Computed values

Task: estimate the HISS result for Zr2TiCo3Cu6 [Fmmm, #69].
Answer: density of states within about 0.4 eV of the Fermi energy 0.258 states/eV per atom